First-principles data

Calculations on substitutional Cd on the Zn site in tetragonal AuMgZn2 in I4/mmm (1 in 16) with TM (remark: doubtful) yield a density of states within about 0.4 eV of the Fermi level of 0.247 states/eV per atom.
With WC, we obtain for substitutional Li on the Cu site (site 1 of 4) in zeta-Cu10Sn3 in P63/m (1 in 20) a density of states within about 0.4 eV of the Fermi level of 0.217 states/eV per atom.